DFT results

Within DFT (r2SCAN), a Zn atom (bonded to 4 O; 3.65 Å from the defect) at an O vacancy (charge +2; the missing O was bonded to 1 In, 1 Ga and 1 Zn; nearest metals Zn at 2.0 Å, In at 2.3 Å, Ga at 2.9 Å, Zn at 3.2 Å and Ga at 3.3 Å) in low-density a-InGaZnO<sub>4</sub> (ρ = 4.75 g/cm³) (remark: such values missed their lab check; a learned potential made the glass) is found to have a ⁶⁷Zn quadrupole coupling C_Q (eQV_zz/h) of 41.7 MHz and an EFG tensor asymmetry of 0.68.